Simulation summary

ordered Ga₀.₅Al₂.₅N₂P (space group P3m1, trigonal), at 3 GPa / r2SCAN meta-GGA / calculated band gap 0.00 eV
intermetallic NiPtCuAl (space group Pmmm, orthorhombic), on the lattice of AgPtCuAl / OFR2 / calculated band gap 0.00 eV
ZrSHBr (space group Cm, monoclinic) / mTASK / calculated band gap 3.12 eV
KTlTeSe₄ (space group Cm, monoclinic) / GGA-PBEsol / calculated band gap 0.35 eV
ordered LiTa₀.₅Nb₀.₅O₃ (space group Amm2, orthorhombic) / HSE06 hybrid DFT / calculated band gap 5.04 eV
BaPdS₂O₆ (space group C2/c, monoclinic), on the lattice of BaPdSe2O6 / HSE06 hybrid DFT / calculated band gap 2.81 eV
full-Heusler TaRu₂Al / BLYP / calculated band gap 0.00 eV
orthorhombic CsPbBr₃, +2.4% uniaxial strain along [100], other dimensions held / TPSS / calculated band gap 3.09 eV
Mg₃Se₂Te (space group I4̄m2, tetragonal) / HSE06@PBE / calculated band gap 2.84 eV
ordered GaAs₀.₇₅Sb₀.₂₅ (space group P4̄m2, tetragonal) / HSE06 hybrid DFT / calculated band gap 1.00 eV [experiment: GaAs0.75Sb0.25 (alloy, F-43m): band gap 1.08 eV (film, 300 K, photoemission)]
ordered Cd₀.₄Zn₀.₆O (space group R3m, rhombohedral) / HSEsol / calculated band gap 1.40 eV [experiment: Cd0.4Zn0.6O (alloy, wurtzite, P63mc): optical gap 2.95 eV (direct, electrodeposited polycrystalline film, optical transmission)]
rhenium silicide (Re₃Si₄) (space group I4/mmm, tetragonal), at 4 GPa / rSCAN / calculated band gap 0.00 eV
ordered Sc₀.₅In₀.₂₅Ga₀.₂₅N (space group Amm2, orthorhombic), -2.4% uniaxial strain along [100] / PBE0 / calculated band gap 3.19 eV
Y2SnN (space group R-3m) / rev-vdW-DF2 / calculated band gap 0.00 eV
KNaCdSe2 (space group I-4m2) / GGA-PBEsol / calculated band gap 0.94 eV
mercury copper oxide (HgCu₃O₂) (space group P2, monoclinic) / r2SCAN meta-GGA / calculated band gap 0.00 eV